DFT results

InGaZnO₄ (amorphous, low density, 5.24 g/cm³), Ga atom (neighbours O at 1.84, 1.84 and 1.84 Å; H at 1.65 Å; nearest metal Zn at 2.87 Å; 1.65 Å from the defect) at an O vacancy holding one H (charge -1; as H on metal; the missing O was bonded to 1 In, 1 Ga and 1 Zn; nearest metals Ga at 1.8 Å, Zn at 2.1 Å, In at 2.3 Å, Zn at 2.9 Å and Zn at 3.2 Å) by r2SCAN (remark: such values missed their lab check; a learned potential made the glass; it may ionize in a larger cell; metals trap two of the electrons, and in HSE06 such forms are almost never as stable as charge +1) => ⁷¹Ga quadrupole coupling C_Q (eQV_zz/h) 22.7 MHz, quadrupolar asymmetry 0.41
amorphous Ga-Zn-O with Ga:Zn = 5:1, Ga atom (bonded to 4 O; 3.52 Å from the defect) at an O vacancy holding one H (charge +1; as H on metal; the missing O was bonded to 3 Ga; nearest metals Ga at 1.7 Å, Ga at 1.8 Å, Ga at 2.2 Å, Ga at 3.5 Å and Ga at 3.5 Å) by HSE06 on r²SCAN geometries (remark: such values missed their lab check; a learned potential made the glass) => ⁷¹Ga quadrupole coupling C_Q (eQV_zz/h) -25.9 MHz
non-crystalline In–Ga–Zn oxide with [In]:[Ga]:[Zn] = 1:3:2, Ga atom (bonded to 4 O; 2.97 Å from the defect) at interstitial H (charge +1; as a hydroxyl; nearest metals Zn at 2.5 Å, In at 2.5 Å, Ga at 2.5 Å, Zn at 2.6 Å and In at 2.7 Å) by r2SCAN (remark: such values missed their lab check; a learned potential made the glass) => ⁷¹Ga quadrupole coupling C_Q (eQV_zz/h) 26.4 MHz, quadrupolar asymmetry 0.16
amorphous In-Ga-Zn oxide (In:Ga:Zn = 1:4:1), Ga atom (bonded to 4 O at 1.83 to 1.87 Å) (the 4th highest in coupling of 4 such), defect-free, quenched sample 1 by HSE06 on r²SCAN geometries (remark: such values missed their lab check; a learned potential made the glass) => ⁷¹Ga quadrupole coupling C_Q (eQV_zz/h) -15.8 MHz
amorphous Ga₂O₃, Ga atom (bonded to 5 O at 1.91 to 1.93 Å), defect-free, quenched sample 2 by LAK on r²SCAN geometries (remark: such values missed their lab check; a learned potential made the glass) => ⁷¹Ga quadrupole coupling C_Q (eQV_zz/h) 14.9 MHz
amorphous In-Ga oxide (In:Ga = 1:1), Ga atom (bonded to 4 O; to 5 O without the defect; 2.34 Å from the defect) at an O vacancy holding two H (charge +2; as one H on metal and a hydroxyl; the missing O was bonded to 1 In and 2 Ga; nearest metals Ga at 1.6 Å, In at 2.1 Å, Ga at 2.7 Å, Ga at 3.0 Å and In at 3.2 Å) by HSE06 on r²SCAN geometries (remark: such values missed their lab check; a learned potential made the glass) => ⁷¹Ga quadrupole coupling C_Q (eQV_zz/h) 21.6 MHz
amorphous In-Ga-Zn oxide (In:Ga:Zn = 2:2:1), Ga atom (bonded to 5 O at 1.88 to 2.10 Å), defect-free, quenched sample 2 by HSE06 on r²SCAN geometries (remark: such values missed their lab check; a learned potential made the glass) => ⁷¹Ga quadrupole coupling C_Q (eQV_zz/h) 14.1 MHz
amorphous In-Ga-Zn oxide (In:Ga:Zn = 1:3:6), Ga atom (bonded to 5 O at 1.88 to 2.06 Å), defect-free, quenched sample 3 by r2SCAN (remark: such values missed their lab check; a learned potential made the glass) => ⁷¹Ga quadrupole coupling C_Q (eQV_zz/h) -6.5 MHz, quadrupolar asymmetry 0.28
amorphous In-Ga-Zn oxide (In:Ga:Zn = 1:2:1), Ga atom (bonded to 5 O at 1.88 to 2.12 Å), defect-free, quenched sample 1 by r2SCAN (remark: such values missed their lab check; a learned potential made the glass) => ⁷¹Ga quadrupole coupling C_Q (eQV_zz/h) 12.5 MHz, quadrupolar asymmetry 0.71
non-crystalline In–Ga–Zn oxide with [In]:[Ga]:[Zn] = 3:1:2, Ga atom (bonded to 5 O; 2.40 Å from the defect) at an O vacancy (charge +2; the missing O was bonded to 2 In and 1 Ga; nearest metals Ga at 2.4 Å, In at 2.6 Å, Ga at 3.2 Å, In at 3.3 Å and Zn at 3.4 Å) by HSE06 on r²SCAN geometries (remark: such values missed their lab check; a learned potential made the glass) => ⁷¹Ga quadrupole coupling C_Q (eQV_zz/h) -15.2 MHz
amorphous In-Ga-O with In:Ga = 1:5, Ga atom (bonded to 5 O at 1.85 to 2.19 Å), defect-free, quenched sample 1 by r2SCAN (remark: such values missed their lab check; a learned potential made the glass) => ⁷¹Ga quadrupole coupling C_Q (eQV_zz/h) 12.4 MHz, quadrupolar asymmetry 0.85
non-crystalline In–Ga–Zn oxide with [In]:[Ga]:[Zn] = 2:1:1, Ga atom (bonded to 5 O; 3.89 Å from the defect) at an O vacancy (charge +2; the missing O was bonded to 4 In; nearest metals In at 2.1 Å, In at 2.2 Å, In at 2.6 Å, In at 2.9 Å and In at 3.5 Å) by HSE06 on r²SCAN geometries (remark: such values missed their lab check; a learned potential made the glass) => ⁷¹Ga quadrupole coupling C_Q (eQV_zz/h) 3.1 MHz
non-crystalline In–Ga–Zn oxide with [In]:[Ga]:[Zn] = 4:2:3, Ga atom (bonded to 4 O at 1.84 to 1.90 Å) (the higher in coupling of 2 such), defect-free, quenched sample 1 by r²SCAN with semicore states (remark: such values missed their lab check; a learned potential made the glass) => ⁷¹Ga quadrupole coupling C_Q (eQV_zz/h) -14.4 MHz
amorphous Ga-Zn-O with Ga:Zn = 1:1, Ga atom (bonded to 4 O; 3.62 Å from the defect) at interstitial H (charge -1; as a hydroxyl; nearest metals Zn at 2.5 Å, Ga at 2.6 Å, Zn at 2.6 Å, Zn at 2.6 Å and Zn at 2.6 Å) by HSE06 on r²SCAN geometries (remark: such values missed their lab check; a learned potential made the glass; it may ionize in a larger cell; metals trap two of the electrons, and in HSE06 such forms are almost never as stable as charge +1; includes a lasting rearrangement of the glass) => ⁷¹Ga quadrupole coupling C_Q (eQV_zz/h) -5.1 MHz
amorphous Ga-Zn-O with Ga:Zn = 2:1, Ga atom (bonded to 4 O; 3.14 Å from the defect) at an O vacancy holding two H (charge +2; as one H on metal and a hydroxyl; the missing O was bonded to 3 Ga; nearest metals Ga at 1.6 Å, Ga at 2.0 Å, Ga at 2.7 Å, Ga at 3.4 Å and Ga at 3.4 Å) by LAK on r²SCAN geometries (remark: such values missed their lab check; a learned potential made the glass; includes a lasting rearrangement of the glass) => ⁷¹Ga quadrupole coupling C_Q (eQV_zz/h) 14.9 MHz
non-crystalline In–Ga–Zn oxide with [In]:[Ga]:[Zn] = 2:1:3, Ga atom (bonded to 4 O; to 5 O without the defect; 2.57 Å from the defect) at an O vacancy (charge +2; the missing O was bonded to 1 In, 1 Ga and 2 Zn; nearest metals Zn at 2.1 Å, Zn at 2.1 Å, In at 2.4 Å, Ga at 2.6 Å and In at 3.0 Å) by r2SCAN (remark: such values missed their lab check; a learned potential made the glass) => ⁷¹Ga quadrupole coupling C_Q (eQV_zz/h) 24.9 MHz, quadrupolar asymmetry 0.76
amorphous Ga-Zn-O with Ga:Zn = 1:2, Ga atom (bonded to 4 O; 3.85 Å from the defect) at an O vacancy (charge 0; the missing O was bonded to 1 Ga and 2 Zn; nearest metals Zn at 1.4 Å, Ga at 1.5 Å, Zn at 2.2 Å, Ga at 3.2 Å and Ga at 3.5 Å) by HSE06 on r²SCAN geometries (remark: such values missed their lab check; a learned potential made the glass) => ⁷¹Ga quadrupole coupling C_Q (eQV_zz/h) 22.1 MHz
non-crystalline In–Ga–Zn oxide with [In]:[Ga]:[Zn] = 3:1:1, Ga atom (bonded to 4 O at 1.81 to 1.91 Å), defect-free, quenched sample 3 by r²SCAN with semicore states (remark: such values missed their lab check; a learned potential made the glass) => ⁷¹Ga quadrupole coupling C_Q (eQV_zz/h) 18.0 MHz
non-crystalline In–Ga–Zn oxide with [In]:[Ga]:[Zn] = 1:1:2, Ga atom (neighbours O at 1.77, 1.78 and 1.83 Å; nearest metal Ga at 2.90 Å; 2.96 Å from the defect) at an O vacancy (charge +2; the missing O was bonded to 1 In, 1 Ga and 2 Zn; nearest metals Zn at 2.4 Å, In at 2.5 Å, Zn at 2.7 Å, Zn at 2.9 Å and Ga at 3.0 Å) by HSE06 on r²SCAN geometries (remark: such values missed their lab check; a learned potential made the glass; includes a lasting rearrangement of the glass) => ⁷¹Ga quadrupole coupling C_Q (eQV_zz/h) 64.2 MHz, quadrupolar asymmetry 0.29